First-principles data

compound & symmetry & system & method & result \\
\hline
Pd3Tl2Se2 & R-3m & r2SCAN structure & r2SCAN + spin-orbit coupling & a-axis ρ₀λ figure of merit in the constant-mean-free-path approximation 24.6 ×10⁻¹⁶ Ω m²; ρλ along the c axis at constant λ 29.8 ×10⁻¹⁶ Ω m²; ρ×λ figure of merit (constant mean free path, from the isotropic average of the conductivity tensor) 26.1 ×10⁻¹⁶ Ω m² \\
B2 ZrRu & - & cell and coordinates from the r²SCAN meta-GGA & r2SCAN + spin-orbit coupling & ρ₀λ product (constant mean free path approximation) 17.5 ×10⁻¹⁶ Ω m² \\